DFT results

Task: estimate the LDA result for Rb2PtS2 (space group Immm, no. 71).
Answer: calculated Eg^dir 1.676 eV

Q: What does PBE+D3(BJ) give for gamma-indium monoselenide (space group R3m, no. 160)?
A: The calculated widest gap in the density of states around EF is 0.286 eV and the calculated occupied-unoccupied gap is 0.286 eV.
Experimentally, InSe (R3m) has a band gap of 1.32 eV (rhombohedral, indirect).

Q: What does PBEsol give for an aluminum atom occupying a cadmium lattice site (Al(Cd)) in ordered Cd0.5Hg0.5S (space group R3m, no. 160) (substituted fraction x = 1/7)?
A: The ΔE_sub is -0.7 eV.

Q: What does r²SCAN give for TaNbO5 (space group P-1, no. 2) (remark: doubtful: it includes the strain energy of another functional's geometry)?
A: The Nb2O5–Ta2O5 mixing energy (C2/c endmembers as reference) is 1.607 meV/atom.